Simulation summary

- monoclinic Ba2Pt6SbSn (C2/m): r2SCAN meta-GGA theoretical band gap in the presence of spin-orbit coupling 0.00 eV